Simulation summary

Within DFT-HSE06, orthorhombic MgZn$_2$S$_3$ (No. 36) is found to have a calculated direct band gap of 3.83 eV.
rhombohedral PtSnBr$_6$ (No. 148) was studied in DFT-HSE06, where its calculated direct band gap equals 1.47 eV.